Simulation summary

DFT (r2SCAN) predicts that h-BN-like AlN with 12.5% Zr and 4.17% compensating vacancies on the cation sublattice, constrained to be planar (unstressed, disorder represented by a single Al<sub>40</sub>Zr<sub>6</sub>N<sub>48</sub> quasirandom cell) (remark: not checked against measurements) has a total energy relative to the wurtzite structure of 156.5 meV per formula unit. DFT (LDA) predicts that Yb-doped zinc-blende GaN (16.7% of cations replaced) (unstressed, disorder represented by a single Ga<sub>40</sub>Yb<sub>8</sub>N<sub>48</sub> quasirandom cell) (remark: not checked against measurements) has a total energy relative to the wurtzite structure of 37.9 meV per formula unit.